DFT results

At the GGA-PBEsol level, orthorhombic SnCu [Cmcm] shows an electron-phonon mass enhancement parameter λ of 0.430 and a mean free path of electrons at room temperature of 12.46 nm.

According to GGA-PBEsol, cubic HfAg2In [Fm-3m] (remark: doubtful: two programs disagree under PBEsol) has an electron-phonon mass enhancement parameter λ of 0.355.

According to r²SCAN, orthorhombic NbPt [Pmma] has an electron-phonon mass enhancement parameter λ of 0.511 and a mean free path of electrons at room temperature of 5.636 nm.

According to r²SCAN, orthorhombic BaSrAlGe [Amm2] (remark: doubtful) has an electron-phonon mass enhancement parameter λ of 0.289 and a mean free path of electrons at room temperature of 4.703 nm.

According to GGA-PBEsol, orthorhombic TiW2Pt [Ama2] (remark: doubtful) has an electron-phonon mass enhancement parameter λ of 1.189 and a mean free path of electrons at room temperature of 1.370 nm.

At the GGA-PBEsol level, monoclinic Ta3CN2 [Cm] shows an electron-phonon mass enhancement parameter λ of 0.305 and a mean free path of electrons at room temperature of 6.371 nm.

According to GGA-PBEsol, NiTeSe [Pmn21] (on the lattice of PdTeSe) has an electron-phonon mass enhancement parameter λ of 0.514 and a mean free path of electrons at room temperature of 4.008 nm.

According to r²SCAN, LaNi3Rh2 [Cmmm] has an electron-phonon mass enhancement parameter λ of 0.396 and a mean free path of electrons at room temperature of 4.125 nm.